Q: What does PBEsol+D3(BJ) give for the (10-10) surface of CaSb (space group P63/mmc) (16.4 Å film) (remark: doubtful)?
A: The electron work function is 3.01 eV.

Q: What does mBEEF give for the (110) surface of Au3In2Bi2 (space group C2/m) (4.1 Å film) (remark: doubtful: it includes the strain energy of another functional's geometry)?
A: The surface energy σ is 0.49 J/m².

Task: estimate the HISS result for the (100) surface of Sc4CNO2 (space group I4/mmm) (9.0 Å film) (remark: doubtful: it includes the strain energy of another functional's geometry).
Answer: surface energy σ 1.22 J/m²

Task: estimate the HSE06 hybrid DFT result for a neutral vacant Sc site (site 1 of 3) in scandium(III) sulfide (Sc₂S₃) (space group R3̄) (in the sulfur-rich limit, using a cell of 30 atoms) (remark: doubtful: it includes the strain energy of another functional's geometry).
Answer: energy of formation 4.89 eV

Q: What does HSEsol give for a (112̄0)-oriented ClCsF₆ surface (space group R3̄) (film 3.9 angstroms in thickness)?
A: The theoretical band gap is 4.08 eV.

Q: What does DFT (PBEsol) give for a Ga-on-Fe substitution in full-Heusler Co₂FeGe (substitution level 1/8)?
A: The DOS within ~0.4 eV of EF is 1.044 states/eV per atom, the spin polarization near the Fermi level is -64.07 %, the total spin moment per cell is 40.12 μ_B and the largest on-site spin moment is 2.844 μ_B.

Task: estimate the PET-OMat-S (machine-learned potential) result for a neutral vacant Zr site in ordered Hf₀.₅Zr₀.₅N (space group P6̄m2) (relative to the pure elements, supercell of 48 atoms).
Answer: energy of formation 3.76 eV

Q: What does r2SCAN+SOC give for a neutral Te vacancy (site 1 of 2) in Sc6GeAs2Te3 (space group P-1) (36-atom cell)?
A: The DOS within ~0.4 eV of EF is 0.434 states/eV per atom.

Task: estimate the DFT (PBEsol) result for As₃Ga₆P₂Sb (space group Cm) (remark: doubtful: the gap is so narrow that the bands may be crossed or inverted).
Answer: theoretical band gap 0.11 eV

Task: estimate the DFT (PBEsol) result for AgPtW (space group P4/nmm).
Answer: DOS within ~0.4 eV of EF 0.414 states/eV per atom

Task: estimate the DFT (PBEsol) result for the (001) surface of CaSe2O5 (space group C2/c) (5.4 Å film).
Answer: theoretical band gap 3.73 eV

Q: What does DFT (PBEsol) give for the (10-10) surface of TiPo (space group P63/mmc) (6.5 Å film)?
A: The surface energy σ is 0.23 J/m².